crystal	case	theory	remark	result
methylated a-SiO<sub>2</sub> representing SiOCH, with surface densities of 2.8 nm⁻² for Si-CH<sub>3</sub> and 1.4 nm⁻² for OH	reaction O-H* + WCl5 → O-WCl4* + HCl, 1.45 nm² supercell, gas pressure 10 Pa	transition-state theory on rev-vdW-DF2//r²SCAN+rVV10	this method missed its lab check on sticking probabilities; one patch of a glass that a learned potential made; the slab may have a lower form	log10 of the net rate per site in s⁻¹, ignoring competing reactions (150 °C) 1.3; log10 of the net rate per site in s⁻¹, ignoring competing reactions (250 °C) 0.8; log10 of the net rate per site in s⁻¹, ignoring competing reactions (350 °C) 0.5; log10 of the net rate per site in s⁻¹, ignoring competing reactions (450 °C) 0.2
OH-terminated amorphous Al<sub>2</sub>O<sub>3</sub> (7.2 OH nm⁻²)	reaction O-H* + WCl5 → O-WCl4* + HCl at a full inhibitor layer of aniline (bound by aniline + OH* → C6H6N* + H2O; 4.5 per nm²), less one molecule per cell,, 1.11 nm² supercell, gas pressure 10 Pa	transition-state theory on HSE06-D3(BJ)//r²SCAN+rVV10	not checked against measurements; a surface atom is drawn up, over an unknown barrier; an unconfirmed saddle; one patch of a glass that a learned potential made; the slab has a lower form; with estimated vibrations	log10 of the net rate per site in s⁻¹, ignoring competing reactions (250 °C) -12.3; log10 of the net rate per site in s⁻¹, ignoring competing reactions (400 °C) -9.7; log10 of the net rate per site in s⁻¹, ignoring competing reactions (550 °C) -8.0